At the DFT-LDA level, VTiHf$_{4}$ (Amm2) (remark: doubtful: it includes the strain energy of another functional's geometry) shows an energy of formation of 0.20 eV per atom.
According to r2SCAN meta-GGA, Fe2Pt3Mn2 (C2/m) (remark: not the ground state) has an energy of formation of -0.38 eV per atom.
According to SevenNet-0 (machine-learned potential), CuCoW$_{2}$Nb$_{4}$ (R-3m) has an energy of formation of 0.03 eV per atom.
At the r2SCAN+SOC level, Mo$_{5}$VTiTa (I4mm) shows an energy of formation of -0.11 eV per atom.